First-principles data

formula	space group	system	functional	computed band gap with SOC (negative for band overlap) [eV]
hexagonal antiperovskite Ba3SbN	P63/mmc	temperature: 300, doping: 20	r2SCAN's bands with HSE06's correction to the gap (with spin-orbit coupling)	1.38